## Ni9 V2 Zn1 (P4/mmm)
DFT (r2SCAN) results
n(V 3d) per atom summed over filled states: 3.9
occupied V 3d band centre relative to EF: -3.12 eV
n(Ni 3d) per atom summed over filled states: 8.9
occupied Ni 3d band centre relative to EF: -2.42 eV
n(Zn 3d) per atom summed over filled states: 10
occupied Zn 3d band centre relative to EF: -7.47 eV

## Mg1 P1 S1 Se2 (C2/m)
r2SCAN+rVV10 results
Vzz(Mg): -0.21 ×10²¹ V/m²
magnesium electric field gradient (EFG) asymmetry parameter: 0.14
Mg NQCC (absolute value): 1.03 MHz
highest NQR transition frequency for Mg: 0.309 MHz
Vzz(P): 0.31 ×10²¹ V/m²
phosphorus electric field gradient (EFG) asymmetry parameter: 0.88

## Ba1 Ga4 Pt6 (P-6m2)
DFT (r2SCAN) results
Pt–Ga nearest-neighbor distance: 2.55 Å
Ba–Ga nearest-neighbor distance: 3.26 Å

## P1 Se4 Sn5 (I4/mmm)
r2SCAN+rVV10 results
avg. Bader vol. (Sn): 22.8 Å³
avg. Bader vol. (P): 26.2 Å³
avg. Bader vol. (Se): 29.1 Å³